First-principles data

Formula	System	Functional	Remark	Result
Mo(110) with one threefold-site O atom per two top-layer Mo atoms (2×1 periodicity)	surface Mo atom (bonded to O and 10 Mo, and to O of the adsorbate; 1.1 Å below the adsorbate-free surface's top heavy atom; one of 2 alike) beside intact adsorbed OH, θ = 0.89 nm⁻²	r2SCAN+rVV10	-	internuclear distance of the molybdenum-oxygen bond 2.07 Å; shortest Mo–Mo bond length 2.60 Å; longest Mo–Mo bond 3.24 Å; d(Mo–O_ads) 2.23 Å
low-cristobalite SiO2 (101) facet terminated by single silanols at 4.9/nm²	Mo atom (in Cl2HMoOS; bonded to O, 2 Cl and S, and to O of the surface) of the adsorbed product of the step O-MoOCl3* + H2S → O-MoOCl2(SH)* + HCl (earlier: MoOCl4 binds at O-H and loses Cl as HCl), θ = 0.61 nm⁻²	r2SCAN+rVV10	the product may have lower forms	internuclear distance of the molybdenum-oxygen bond 1.66 Å; length of the shortest molybdenum–chlorine bond 2.31 Å; longest Mo–Cl bond length 2.34 Å; internuclear distance of the molybdenum-sulfur bond 2.40 Å; d(Mo–O_surf) 1.84 Å; Δz above the uppermost heavy atom of the adsorbate-free surface 1.8 Å